First-principles data

Q: What does r²SCAN+rVV10 give for the (11-20) surface of AlB2-type ScZn2 (slab thickness = 6.4 Å)?
A: The E_vac − E_F is 4.31 eV.

Task: estimate the PBEsol result for the (11-20) surface of Mg2YCu2Ge2 in R-3m (slab thickness = 6.3 Å) (remark: doubtful: the cells may differ in a second way, such as a distortion that only some of them made, so their differences needn't come from the stated change).
Answer: E_vac − E_F 4.22 eV

Q: What does HISS give for the (010) surface of In2Al in Fddd (9.7 Å film)?
A: The E_vac − E_F is 4.10 eV.

Task: estimate the HSE06 result for the (100) surface of TiTa in Cmmm (slab thickness = 9.3 Å).
Answer: E_vac − E_F 4.89 eV

Q: What does PBEsol give for the (100) surface of ScAuAg in P4/nmm (slab thickness = 7.0 Å)?
A: The E_vac − E_F is 3.78 eV.

Task: estimate the HSE06 result for the (101) surface of Mo4BSi in P4/mcc (slab thickness = 9.2 Å).
Answer: E_vac − E_F 4.24 eV

Task: estimate the r²SCAN+rVV10 result for the (010) surface of ordered BaSn0.5Ge0.5 in Amm2 (slab thickness = 10.3 Å).
Answer: E_vac − E_F 2.86 eV

Task: estimate the r²SCAN+rVV10 result for the (100) surface of LaRhNiAl2 in P4/nmm (slab thickness = 6.4 Å).
Answer: E_vac − E_F 3.82 eV

Q: What does PBEsol give for a slab cut parallel to the (100) plane of cobalt digermanide (≈7-Å-thick layer)?
A: The E_vac − E_F is 4.71 eV.

Task: estimate the HSE06 result for the (100) surface of BaAuAgGe2 in I-4m2 (slab thickness = 9.1 Å).
Answer: E_vac − E_F 3.65 eV

Task: estimate the HISS result for the (10-10) surface of Zr3Ti3Ge2Si in P-62m (18.2 Å film).
Answer: E_vac − E_F 3.47 eV

Task: estimate the r²SCAN+rVV10 result for the (100) surface of Nb2MnSi2 in P4/mbm (slab thickness = 6.3 Å) (remark: not the ground state).
Answer: E_vac − E_F 4.12 eV

Task: estimate the HSE06 result for the (11-20) surface of Ta3WC3 in R3m (slab thickness = 6.1 Å).
Answer: E_vac − E_F 4.04 eV

Task: estimate the HSE06 result for the (10-11) surface of Y2Pt6P in R-3m (slab thickness = 14.0 Å).
Answer: E_vac − E_F 4.13 eV

Task: estimate the vdW-DF3-opt1 result for the (100) surface of HfMo2Ga2 in P4/mbm (slab thickness = 10.3 Å).
Answer: E_vac − E_F 4.53 eV

Task: estimate the AM05 result for a slab cut parallel to the (100) plane of BaAg2GaGe (≈9-Å-thick layer, indices in the ordered crystal's lattice basis).
Answer: E_vac − E_F 3.18 eV

Task: estimate the LDA result for the (0001) surface of Ti2Pt3Zn2 in R-3m (slab thickness = 13.2 Å).
Answer: E_vac − E_F 4.73 eV

Q: What does rSCAN give for a (111) film of AuGa2 (about 10 Å thick, with Sb for the outermost Ga)?
A: The E_vac − E_F is 4.34 eV.

Q: What does PBEsol give for the (001) surface of silver iron oxide in C2/c (slab thickness = 7.4 Å)?
A: The E_vac − E_F is 4.40 eV.

Task: estimate the PBEsol result for a slab cut parallel to the (001) plane of dysprosium monoselenide (≈12-Å-thick layer).
Answer: E_vac − E_F 2.65 eV

Q: What does r²SCAN+rVV10 give for the (11-20) surface of ordered ScSe0.5S0.5 in R3m (slab thickness = 9.1 Å)?
A: The E_vac − E_F is 3.29 eV.

Q: What does HSE06 give for the (10-10) surface of Hf3Rh2PdAl3 in P-62m (slab thickness = 6.2 Å)?
A: The E_vac − E_F is 3.97 eV.

Q: What does PBEsol give for the (100) surface of Ag2Cu3 in P4/nmm (slab thickness = 11.5 Å)?
A: The E_vac − E_F is 4.40 eV.

Q: What does PBEsol give for Al substituting for Co in a sheet of CoPtSe4 (1 in 6)?
A: The E_vac − E_F is 5.51 eV.

Task: estimate the r²SCAN+rVV10 result for the (10-10) surface of Sc4PtNi2Au in R-3m (slab thickness = 5.3 Å).
Answer: E_vac − E_F 3.46 eV

Task: estimate the BEEF-vdW result for the (111) surface of Fr2WBr6 in Fm-3m (slab thickness = 12.3 Å).
Answer: E_vac − E_F 4.23 eV

Q: What does MGGAC give for the (110) surface of CsCl-type uranium monoantimonide (slab thickness = 13.0 Å)?
A: The E_vac − E_F is 4.04 eV.

Q: What does HSE06 give for the (010) surface of ZrTi3Nb3 in P21/m (11.8 Å film)?
A: The E_vac − E_F is 4.42 eV.

Task: estimate the TM result for the (100) surface of WRu3 in I4/mmm (slab thickness = 5.7 Å).
Answer: E_vac − E_F 4.79 eV

Q: What does r²SCAN+SOC give for the (10-10) surface of Y3PdZn3Si2 in P-62m (slab thickness = 11.7 Å)?
A: The E_vac − E_F is 2.98 eV.

Task: estimate the r²SCAN+SOC result for the (001) surface of Au3Cu2 in C2/m (8.9 Å film) (remark: doubtful: the k-mesh, or the interpolation on it, may be too coarse).
Answer: E_vac − E_F 4.90 eV

Task: estimate the HISS result for the (110) surface of TiRu5Al4 in P4/mmm (slab thickness = 8.5 Å).
Answer: E_vac − E_F 4.76 eV